* LaAlGe (I41md): r²SCAN+D3(BJ) (remark: doubtful: it includes the strain energy of another functional's geometry) energy of formation -0.82 eV/atom
* Hf2ZrGeO8 (P2/m, #10), -1.5% isotropic strain within the (001) plane: MACE-MPA-0 (machine-learned potential) energy relative to the unstrained cell 4.584 meV/atom, mean in-plane stress, positive in tension -4.034 GPa
* LaTiAl4 (P6/mmm, #191), uniaxial strain ε = +1.5% along [11-20]: PET-MAD-S 1.6 (machine-learned potential) (remark: without LO-TO splitting) top optical phonon 362 cm-1
* Sn2Zn3O5 (Imm2): SevenNet-l3i5 (machine-learned potential) volume 16.9 Å³/atom